First-principles data

Q: What does r2SCAN+rVV10 give for a Ti atom (in Cl3Ti; bonded to 3 Cl, and to O of the surface) of the adsorbed product of the step O-H* + TiCl4 → O-TiCl3* + HCl on dimerized (100) face of Si0.5Ge0.5, each dimer carrying OH on its silicon atom and H on its germanium atom, with the OH groups zigzagging from side to side along the row (surface coverage 0.82 nm⁻²) (remark: one random arrangement of the alloy; the product may have lower forms)?
A: The shortest bond length Ti-Cl is 2.18 Å, the longest bond length Ti-Cl is 2.21 Å, the bond length Ti-O (to the surface) is 1.74 Å and the height above the adsorbate-free surface's top heavy atom is 1.5 Å.